gaseous CBr2I⁺, singlet, cation of: dibromoiodomethyl radical by ωB97X-D3(BJ) -> q_Hirshfeld(C) 0.02 e, charge on each bromine atom by Hirshfeld partitioning 0.29 e, q_Hirshfeld(I) 0.39 e